Calculated properties

formula & symmetry & theory & average QTAIM atomic volume of Ni [Å³] & average QTAIM atomic volume of Pt [Å³] & average QTAIM atomic volume of Bi [Å³] \\
\hline
NiPtBi$_{4}$ & No. 14 & r²SCAN+rVV10 & 15.2 & 23.7 & 26.5 \\